Calculated properties

## SnSi11 (P-4m2), +1% biaxial strain in the (001) plane
PBEsol results
(001) out-of-plane strain: -0.823 %

## tetragonal NbVZn6 (P4/mmm, #123), (001) biaxial strain, ε = -1.5%
PBE results
(001) out-of-plane strain: 1.488 %

## tetragonal RuCoPd2Si8 (P4mm, #99), (001) biaxial strain, ε = +1.5%
PBEsol results
(001) out-of-plane strain: -2.146 %

## tetragonal Sr2HfZrO6 (I4/m, #87), (001) biaxial strain, ε = -0.5%
PBE results
(001) out-of-plane strain: 0.264 %

## tetragonal ordered Zr0.4Ti0.6N (I4/mmm, #139), (001) biaxial strain, ε = +1.5%
PBEsol results
(001) out-of-plane strain: -0.675 %

## GeSi5N8 (I-4), -0.8% biaxial strain in the (001) plane
PBE results
(001) out-of-plane strain: 0.853 %

## monoclinic ordered Ga0.5Al0.5Sb (Cm, #8), (001) biaxial strain, ε = +2%
PBE results
(001) out-of-plane strain: -1.982 %

## FeNi2 (I4/mmm), +0.8% biaxial strain in the (001) plane
PBEsol results
(001) out-of-plane strain: -0.871 %